Calculations on the GaN(10-10)-supported Au_2 cluster (bare support) (most stable isomer not lying flat on the surface) with r²SCAN+rVV10 yield a minimum Au–Au distance within the cluster of 2.48 angstrom, a nearest-neighbor distance to a surface N atom of 2.13 angstrom, a net atomic charge summed over the cluster, Bader method of -0.19 e, a sum of the Hirshfeld spin moments of the cluster atoms of 0.0 μ_B and an adhesion energy of the cluster to the support, without cluster relaxation energy (positive = attractive) of 2.49 eV. Calculations on a 2-atom Au cluster on bare β-Si3N4(0001) (lowest heaped or upright form) with r²SCAN+rVV10 (remark: the surface is metastable, as it has a lower form) yield a minimum Au–Au distance within the cluster of 2.48 angstrom, a nearest-neighbor distance to a surface N atom of 2.09 angstrom, a net atomic charge summed over the cluster, Bader method of -0.16 e, a sum of the Hirshfeld spin moments of the cluster atoms of 0.0 μ_B and an adhesion energy of the cluster to the support, without cluster relaxation energy (positive = attractive) of 3.28 eV. With r²SCAN+rVV10, we obtain for a 3-atom Au cluster on monolayer WSe2 (lowest heaped or upright form) a minimum Au–Au distance within the cluster of 2.55 angstrom, a nearest-neighbor distance to a surface Se atom of 2.48 angstrom, a net atomic charge summed over the cluster, Bader method of -0.20 e, a sum of the Hirshfeld spin moments of the cluster atoms of 0.7 μ_B and an adhesion energy of the cluster to the support, without cluster relaxation energy (positive = attractive) of 2.15 eV. With r²SCAN+rVV10, we obtain for the GaAs(110)-supported Au_3 cluster (bare support) (most stable isomer not lying flat on the surface) a minimum Au–Au distance within the cluster of 2.56 angstrom, a nearest-neighbor distance to a surface As atom of 2.45 angstrom, a net atomic charge summed over the cluster, Bader method of -0.40 e, a sum of the Hirshfeld spin moments of the cluster atoms of 0.4 μ_B and an adhesion energy of the cluster to the support, without cluster relaxation energy (positive = attractive) of 3.61 eV. Calculations on the TaC(100)-supported Au_4 cluster (bare support) (most stable isomer not lying flat on the surface) with r²SCAN+rVV10 yield a minimum Au–Au distance within the cluster of 2.63 angstrom, a nearest-neighbor distance to a surface C atom of 2.17 angstrom, a net atomic charge summed over the cluster, Bader method of -0.98 e, a sum of the Hirshfeld spin moments of the cluster atoms of 0.0 μ_B and an adhesion energy of the cluster to the support, without cluster relaxation energy (positive = attractive) of 6.71 eV. Calculations on ZnO(10-10)-supported Au_3 (clean surface, wurtzite phase) (most stable isomer not lying flat on the surface) with r²SCAN+rVV10 yield a minimum Au–Au distance within the cluster of 2.54 angstrom, a nearest-neighbor distance to a surface O atom of 2.08 angstrom, a net atomic charge summed over the cluster, Bader method of -0.03 e, a sum of the Hirshfeld spin moments of the cluster atoms of 0.6 μ_B and an adhesion energy of the cluster to the support, without cluster relaxation energy (positive = attractive) of 3.33 eV. With r²SCAN+rVV10, we obtain for a 5-atom Au cluster on bare TiN(100) (lowest heaped or upright form) a minimum Au–Au distance within the cluster of 2.57 angstrom, a nearest-neighbor distance to a surface Ti atom of 2.57 angstrom, a net atomic charge summed over the cluster, Bader method of -1.52 e, a sum of the Hirshfeld spin moments of the cluster atoms of 0.0 μ_B and an adhesion energy of the cluster to the support, without cluster relaxation energy (positive = attractive) of 6.57 eV. Calculations on Au_6 adsorbed on a 2D h-BN monolayer (most stable isomer not lying flat on the surface) with r²SCAN+rVV10 yield a minimum Au–Au distance within the cluster of 2.59 angstrom, a nearest-neighbor distance to a surface N atom of 2.62 angstrom, a net atomic charge summed over the cluster, Bader method of -0.11 e, a sum of the Hirshfeld spin moments of the cluster atoms of 0.0 μ_B and an adhesion energy of the cluster to the support, without cluster relaxation energy (positive = attractive) of 1.16 eV.